When an isolated pair of neutral Kr and La atoms (lowest electronic state found, spin-unrestricted) is calculated with scalar-relativistic Hartree-Fock (remark: unlike r2SCAN's), the net number of unpaired electrons at 1.2 Å is 5, the net number of unpaired electrons at 1.3 Å is 5, the net number of unpaired electrons at 2.6 Å is 3 and the net number of unpaired electrons at 2.8 Å is 3. When monoclinic P21/c HfO₂ doped with 3.12% Ce on the cation sites (stress-free, one quasi-random Hf31CeO64 cell) is calculated with LDA, the orientationally averaged static dielectric constant, clamped cell is 17.9, the lowest principal low-frequency permittivity at constant strain, electronic plus ionic is 14.7, the middle principal static relative permittivity at fixed strain is 18.5 and the largest principal static dielectric constant at fixed strain is 20.5.